| Crystal | Case | Method | Remark | Result |
|---|---|---|---|---|
| InGaZnO4 (amorphous, quench rate = 270 K/ps) | O atom (bonded to 1 In and 2 Ga; 2.65 Å from the defect) at an O vacancy holding one H (charge +1; as H on metal; the missing O was bonded to 1 In, 1 Ga and 1 Zn; nearest metals Ga at 2.0 Å, In at 2.1 Å, Zn at 2.7 Å, In at 3.1 Å and Ga at 3.4 Å) | r2SCAN | such values missed their lab check; a learned potential made the glass | quadrupole coupling C_Q of ¹⁷O 5.72 MHz; field-gradient asymmetry η 0.84 |
| amorphous In-Zn oxide (In:Zn = 1:1) | O atom (bonded to 4 In; 2.35 Å from the defect) at an O vacancy (charge 0; the missing O was bonded to 4 In; nearest metals In at 1.9 Å, In at 2.1 Å, In at 2.2 Å, In at 2.4 Å and Zn at 3.5 Å) | r2SCAN | such values missed their lab check; a learned potential made the glass; it may ionize in a larger cell | quadrupole coupling C_Q of ¹⁷O 2.33 MHz; field-gradient asymmetry η 0.33 |
| amorphous InGaZnO_x (In/Ga/Zn molar ratio 1/3/6) | O atom (bonded to 2 Ga and 1 Zn; 3.46 Å from the defect) at an O vacancy holding two H (charge +2; as one H on metal and a hydroxyl; the missing O was bonded to 1 Ga and 3 Zn; nearest metals Ga at 1.8 Å, Zn at 2.1 Å, Zn at 2.3 Å, Zn at 2.8 Å and Zn at 3.3 Å) | LAK on r²SCAN geometries | such values missed their lab check; a learned potential made the glass; the structure isn't a minimum in HSE06 | quadrupole coupling C_Q of ¹⁷O 5.19 MHz |
| amorphous InGaZnO_x (In/Ga/Zn molar ratio 1/3/2) | O atom (bonded to 1 In and 3 Zn at 1.92 to 2.20 Å), defect-free, quenched sample 1 | r2SCAN | such values missed their lab check; a learned potential made the glass | quadrupole coupling C_Q of ¹⁷O 2.19 MHz; field-gradient asymmetry η 0.58 |